crystal  space group  system  functional  static εr
Hf₃ZrO₈  P4̄2m  [001] axis strained by -3%, remaining dimensions unchanged  PBEsol  43.9